Calculated properties

Task: estimate the r2SCAN+rVV10 result for the Mo monomer on Ru(0001) with a quarter of the first-layer atoms replaced by Sn (remark: this method missed its lab check on metal adatoms; the slab's magnetism may be an artefact; the added element's arrangement is assumed).
Answer: E_ads (vs. isolated atom, negative = bound) -4.374 eV